Simulation summary

When Co₂Sn₃ (P3̄m1, No. 164) is calculated with HSE06, the theoretical band gap is 0.0 eV.

We ran HSE12s on La₄PTe₃ (R3̄m, No. 166) and found that its theoretical band gap is 0.0 eV.

When C10H12N4O5Se (P1) is calculated with rVV10, the theoretical band gap is 2.9 eV.

We ran HSE06 on HfO₆TaV (P4₂nm, No. 102) and found that its theoretical band gap is 2.9 eV.

When Al₂O₆PbZr (P4/mmm, No. 123) is calculated with HSEsol, the theoretical band gap is 2.9 eV.

When KCaTa2O6 (Cmmm) is calculated with LDA, the theoretical band gap is 0.0 eV.

When Hf₄S₅Se₂Te (Cm, No. 8) is calculated with evGW0@r2SCAN, the theoretical band gap is 1.3 eV.

We ran HSE06 on Hg₂MgSTe₂ (I4̄m2, No. 119) (under biaxial strain of +0.5% in the (110) plane) and found that its theoretical band gap is 0.9 eV.

We ran HSE06 on C₆H₁₆I₂N₂Pd (C2/c, No. 15) (under an applied pressure of 1 GPa) and found that its theoretical band gap is 2.6 eV.

Experiment gives unstrained AlCNb2 (MAX phase, P63/mmc) a band gap of 0 eV (a metal, no gap). We ran optPBE-vdW on AlCNb₂ MAX phase (under +3.6% shear between [11̄00] and [112̄0]) and found that its theoretical band gap is 0.0 eV.

We ran HSE06 on CaGa₂Rh₃ (P6/mmm, No. 191) and found that its theoretical band gap is 0.0 eV.

When CrMg₃O₆ (R3, No. 146) (using the Mg₃MoO₆ cell parameters) is calculated with HSE06, the theoretical band gap is 2.1 eV.